Calculations on Bi₂Pt₈Te in P4/mmm, no. 123 (P = 1.5 GPa) with DFT-PBEsol yield a density of states within about 0.4 eV of the Fermi level of 0.425 states/eV per atom.